Computed values

acetic acid adsorbed on Co(0001), with a full layer of H in fcc hollows, coverage 1.19 per nm², intact; r2SCAN+rVV10; minimum nonbonded O(ads)···Co(surf) distance: 3.36 Å; largest change in carbon-hydrogen bond length on adsorption: 0.006 Å; largest change in carbon-oxygen bond length on adsorption: 0.004 Å; largest change in oxygen-hydrogen bond length on adsorption: 0.002 Å